{"compound": "orthorhombic As2O5", "method": "DFT-r2SCAN", "density [g/cm³]": 4.45, "energy above competing phases [meV/atom]": -141, "cohesive energy [eV/atom]": 4.01, "experiment": "cohesive energy 4.0329 eV per atom (0 K); As2O5 (phase not stated): density 4.32 g/cm³ (described as amorphous powder)"}
{"compound": "Mo3TiAs4", "space_group": "Pm, #6", "system": "(011) surface", "method": "DFT-r2SCAN", "remark": "on the second side of (011), next to Mo and Ti", "barrier to splitting adsorbed H2O in r2SCAN [eV]": 0.58, "transition-state energy for splitting H2O in r2SCAN [eV]": -0.389, "energy of H2O's fragments side by side in r2SCAN [eV]": -1.59}